When an In atom (bonded to 6 O; 3.41 Å from the defect) at an O vacancy holding two H (charge +2; as one H on metal and a hydroxyl; the missing O was bonded to 2 Ga and 1 Zn; nearest metals Ga at 1.9 Å, Ga at 2.2 Å, Zn at 2.6 Å, Ga at 3.0 Å and Ga at 3.6 Å) in amorphous 1:4:1 indium-gallium-zinc oxide is calculated with HSE06 on r²SCAN geometries (remark: such values missed their lab check, which had only other elements; a learned potential made the glass), the nuclear quadrupole interaction constant C_Q(¹¹⁵In) is 214 MHz.
We ran HSE06 on r²SCAN geometries on an In atom (bonded to 5 O; 3.16 Å from the defect) at interstitial H (charge -1; as H on metal; nearest metals In at 1.8 Å, In at 2.1 Å, In at 2.8 Å, In at 3.1 Å and In at 3.2 Å) in amorphous In-Zn oxide (In:Zn = 5:1) (remark: such values missed their lab check, which had only other elements; a learned potential made the glass; usually not the lowest form at this charge; the sign means little, as η is near 1) and found that its nuclear quadrupole interaction constant C_Q(¹¹⁵In) is 160 MHz.
When an In atom (bonded to 6 O; 3.84 Å from the defect) at an O vacancy (charge +2; the missing O was bonded to 1 In and 2 Ga; nearest metals In at 2.2 Å, Ga at 2.4 Å, Ga at 3.2 Å, In at 3.7 Å and Ga at 3.8 Å) in amorphous In-Ga-Zn oxide (In:Ga:Zn = 3:2:1) is calculated with DFT (r2SCAN) (remark: such values missed their lab check, which had only other elements; a learned potential made the glass), the nuclear quadrupole interaction constant C_Q(¹¹⁵In) is -139 MHz and the asymmetry parameter η of the electric field gradient tensor is 0.69.
We ran DFT (r2SCAN) on an In atom (bonded to 5 O; to 6 O without the defect; 2.78 Å from the defect) at interstitial H (charge +1; as a hydroxyl; nearest metals In at 2.5 Å, In at 2.6 Å, In at 2.8 Å, Ga at 2.9 Å and In at 3.0 Å) in amorphous indium gallium oxide with an atomic In:Ga ratio of 2:1 (remark: such values missed their lab check, which had only other elements; a learned potential made the glass; includes a lasting rearrangement of the glass) and found that its nuclear quadrupole interaction constant C_Q(¹¹⁵In) is 234 MHz and its asymmetry parameter η of the electric field gradient tensor is 0.44.
When an In atom (bonded to 5 O; 3.66 Å from the defect) at an O vacancy (charge +2; the missing O was bonded to 1 Ga and 2 Zn; nearest metals Zn at 2.1 Å, Ga at 2.1 Å, Zn at 2.9 Å, In at 2.9 Å and Ga at 3.1 Å) in amorphous InGaZnO4 (cooled at 3 K/ps) is calculated with LAK on r²SCAN geometries (remark: such values missed their lab check, which had only other elements; a learned potential made the glass; includes a lasting rearrangement of the glass), the nuclear quadrupole interaction constant C_Q(¹¹⁵In) is 260 MHz.
When an In atom (bonded to 6 O; 3.53 Å from the defect) at an O vacancy holding two H (charge 0; as two H on metals; the missing O was bonded to 2 Ga and 1 Zn; nearest metals Ga at 1.6 Å, Ga at 2.1 Å, Zn at 2.1 Å, Ga at 3.2 Å and In at 3.5 Å) in amorphous 10:1:1 indium-gallium-zinc oxide is calculated with HSE06 on r²SCAN geometries (remark: such values missed their lab check, which had only other elements; a learned potential made the glass; includes a lasting rearrangement of the glass; the sign means little, as η is near 1), the nuclear quadrupole interaction constant C_Q(¹¹⁵In) is 235 MHz.
We ran HSE06 on r²SCAN geometries on an In atom (with a share of the trapped electrons; neighbours O at 2.07, 2.12 and 2.17 Å; nearest metal In at 2.77 Å; 1.47 Å from the defect) at an O vacancy with one H 2.6 Å away (charge -1; as H on metal; the missing O was bonded to 3 In; the metals nearest to the vacant site are In at 1.5 Å, In at 2.0 Å, In at 2.3 Å, Ga at 3.1 Å and Zn at 3.2 Å) in amorphous 2:3:1 indium-gallium-zinc oxide (remark: such values missed their lab check, which had only other elements; a learned potential made the glass; metals trap two of the electrons, and in HSE06 such forms are almost never as stable as charge +1) and found that its nuclear quadrupole interaction constant C_Q(¹¹⁵In) is -232 MHz and its asymmetry parameter η of the electric field gradient tensor is 0.28.
When an In atom (bonded to 5 O at 2.09 to 2.20 Å) in amorphous indium zinc oxide with an atomic In:Zn ratio of 1:3 (quenched sample no. 7, free of defects) is calculated with LAK on r²SCAN geometries (remark: such values missed their lab check, which had only other elements; a learned potential made the glass), the nuclear quadrupole interaction constant C_Q(¹¹⁵In) is -124 MHz.
When an In atom (bonded to 5 O; to 6 O without the defect; 2.41 Å from the defect) at an O vacancy holding one H (charge +1; as H on metal; the missing O was bonded to 3 In and 1 Zn; nearest metals In at 2.3 Å, In at 2.4 Å, In at 2.4 Å, Zn at 2.7 Å and In at 2.9 Å) in amorphous indium zinc oxide with an atomic In:Zn ratio of 2:1 is calculated with LAK on r²SCAN geometries (remark: such values missed their lab check, which had only other elements; a learned potential made the glass; the structure isn't a minimum in HSE06; includes a lasting rearrangement of the glass), the nuclear quadrupole interaction constant C_Q(¹¹⁵In) is -175 MHz.
When an In atom (bonded to 6 O at 2.06 to 2.29 Å) in amorphous indium gallium oxide with an atomic In:Ga ratio of 1:1 (quenched sample no. 7, free of defects) is calculated with LAK on r²SCAN geometries (remark: such values missed their lab check, which had only other elements; a learned potential made the glass), the nuclear quadrupole interaction constant C_Q(¹¹⁵In) is 72 MHz.
When an In atom (bonded to 5 O at 2.06 to 2.37 Å) in amorphous indium zinc oxide with an atomic In:Zn ratio of 1:5 (quenched sample no. 4, free of defects) is calculated with LAK on r²SCAN geometries (remark: such values missed their lab check, which had only other elements; a learned potential made the glass), the nuclear quadrupole interaction constant C_Q(¹¹⁵In) is -255 MHz.
When an In atom (bonded to 6 O; 3.34 Å from the defect) at two interstitial H from a split H2 (charge 0; as one H on metal and a hydroxyl; the metals nearest to either H are Zn at 1.7 Å, Zn at 1.8 Å, In at 2.7 Å, Zn at 2.7 Å and Zn at 2.7 Å) in amorphous 5:1:6 indium-gallium-zinc oxide is calculated with HSE06 on r²SCAN geometries (remark: such values missed their lab check, which had only other elements; a learned potential made the glass), the nuclear quadrupole interaction constant C_Q(¹¹⁵In) is 162 MHz.
When an In atom (bonded to 5 O; 2.91 Å from the defect) at an O vacancy (charge +2; the missing O was bonded to 3 Ga; nearest metals Ga at 1.6 Å, Ga at 2.0 Å, Ga at 2.1 Å, In at 2.9 Å and Ga at 3.6 Å) in amorphous In-Ga oxide (In:Ga = 1:5) is calculated with LAK on r²SCAN geometries (remark: such values missed their lab check, which had only other elements; a learned potential made the glass), the nuclear quadrupole interaction constant C_Q(¹¹⁵In) is 249 MHz.
We ran LAK on r²SCAN geometries on an In atom (bonded to 6 O at 2.10 to 2.58 Å) in amorphous In-Ga-Zn oxide (In:Ga:Zn = 2:1:3) (defect-free, quenched sample 6) (remark: such values missed their lab check, which had only other elements; a learned potential made the glass) and found that its nuclear quadrupole interaction constant C_Q(¹¹⁵In) is 181 MHz.
When an In atom (bonded to 6 O; 2.53 Å from the defect) at an O vacancy (charge +2; the missing O was bonded to 2 In and 1 Ga; nearest metals Ga at 2.3 Å, In at 2.5 Å, In at 2.5 Å, Ga at 2.6 Å and In at 2.9 Å) in amorphous indium gallium oxide with an atomic In:Ga ratio of 3:1 is calculated with HSE06 on r²SCAN geometries (remark: such values missed their lab check, which had only other elements; a learned potential made the glass), the nuclear quadrupole interaction constant C_Q(¹¹⁵In) is -291 MHz.
We ran LAK on r²SCAN geometries on an In atom (bonded to 5 O and 1 H; to 6 O without the defect; 1.95 Å from the defect) at an O vacancy with one H 4.6 Å away (charge -1; as H on metal; the missing O was bonded to 3 In and 1 Zn; the metals nearest to the vacant site are In at 1.7 Å, In at 2.3 Å, In at 2.5 Å, In at 2.5 Å and Zn at 3.5 Å) in amorphous indium zinc oxide with an atomic In:Zn ratio of 1:1 (remark: such values missed their lab check, which had only other elements; a learned potential made the glass; it may ionize in a larger cell; metals trap two of the electrons, and in HSE06 such forms are almost never as stable as charge +1) and found that its nuclear quadrupole interaction constant C_Q(¹¹⁵In) is 111 MHz.
When an In atom (bonded to 5 O; 2.61 Å from the defect) at an O vacancy holding one H (charge +1; as H on metal; the missing O was bonded to 2 In and 1 Ga; nearest metals Ga at 1.7 Å, In at 2.4 Å, In at 2.6 Å, In at 3.3 Å and In at 3.6 Å) in amorphous 4:1:1 indium-gallium-zinc oxide is calculated with LAK on r²SCAN geometries (remark: such values missed their lab check, which had only other elements; a learned potential made the glass; the sign means little, as η is near 1), the nuclear quadrupole interaction constant C_Q(¹¹⁵In) is 224 MHz.
When an In atom (bonded to 5 O; 2.62 Å from the defect) at interstitial H (charge +1; as a hydroxyl; nearest metals In at 2.4 Å, Zn at 2.5 Å, Zn at 2.6 Å, In at 2.6 Å and In at 2.6 Å) in amorphous 3:1:1 indium-gallium-zinc oxide is calculated with DFT (r2SCAN) (remark: such values missed their lab check, which had only other elements; a learned potential made the glass), the nuclear quadrupole interaction constant C_Q(¹¹⁵In) is -275 MHz and the asymmetry parameter η of the electric field gradient tensor is 0.20.
When an In atom (bonded to 6 O; 3.45 Å from the defect) at an O vacancy with one H 2.9 Å away (charge -1; as H on metal; the missing O was bonded to 2 Ga and 1 Zn; the metals nearest to the vacant site are In at 2.1 Å, In at 2.1 Å, Zn at 2.2 Å, Zn at 3.3 Å and Ga at 3.4 Å) in amorphous 2:1:2 indium-gallium-zinc oxide is calculated with DFT (r2SCAN) (remark: such values missed their lab check, which had only other elements; a learned potential made the glass; it may ionize in a larger cell; metals trap two of the electrons, and in HSE06 such forms are almost never as stable as charge +1; includes a lasting rearrangement of the glass), the nuclear quadrupole interaction constant C_Q(¹¹⁵In) is 66 MHz and the asymmetry parameter η of the electric field gradient tensor is 0.70.
When an In atom (bonded to 5 O; 2.68 Å from the defect) at an O vacancy (charge +2; the missing O was bonded to 1 In, 1 Ga and 2 Zn; nearest metals Ga at 2.0 Å, Zn at 2.1 Å, Zn at 2.5 Å, In at 2.7 Å and Ga at 3.5 Å) in amorphous In-Ga-Zn oxide (In:Ga:Zn = 1:3:2) is calculated with HSE06 on r²SCAN geometries (remark: such values missed their lab check, which had only other elements; a learned potential made the glass; includes a lasting rearrangement of the glass), the nuclear quadrupole interaction constant C_Q(¹¹⁵In) is -363 MHz.